DFT results

## PtAl₂ (space group Fm3̄m), fluorite structure, uniaxial compression along [100], other stress components relaxed
r²SCAN results
lowest normal-mode frequency of a small supercell at 8% compression strain (center-of-mass translations omitted, negative for an unstable mode): 1.64 THz
lowest normal-mode frequency of a small supercell at 10% compression strain (center-of-mass translations omitted, negative for an unstable mode): 1.42 THz

## bare InP(110), C atom (in CH3O; bonded to 3 H and O) of the adsorbed product of the step MeOH → OMe* + H* (MeOH dissociates at a bond to H), coverage 0.68 per nm²
r2SCAN ΔSCF on r2SCAN+rVV10 geometries results
remark: not checked against measurements; the product may have lower forms
BE(C 1s) − BE(1s of C bonded to 3 H and O in gaseous MeOH): -2.53 eV
initial-state part of the C 1s shift (relative to C bonded to 3 H and O in gaseous MeOH): -0.52 eV
final-state (screening) part of the C 1s shift (relative to C bonded to 3 H and O in gaseous MeOH): -2.01 eV

## unpassivated InAs(110) surface, etch step (*As)(*AsH)(*F)InF2 → the surface without it + InF3(g) (InF3 leaving; once the site has reacted with 3 HF), simulation cell with a 1.57 nm² cross-section parallel to the surface
r2SCAN+rVV10 results
remark: it's only for a move to another site; the saddle may be that of another motion
ZPE correction to the activation energy: -0.01 eV

## HfZrO4 (space group Pc), Al on Zr's site next to C on O's site, polar orthorhombic phase, Hf and Zr in alternate (001) planes, charge +3, at a 3-fold site of O, C1 symmetry, local vibrational mode: the highest of 3
PBEsol at r2SCAN's lattice results
remark: its lab check passed, but had no case like this
harmonic frequency: 1334 cm^-1